At the DFT (PBEsol) level, the (11-20) surface of MnCuGa in P-6m2 (4.1 Å film) shows a density of states within about 0.2 eV of the Fermi level of 0.839 states/eV per atom, a spin polarisation near the Fermi level of -50.29 % and a largest spin moment on one atom of 3.325 μB.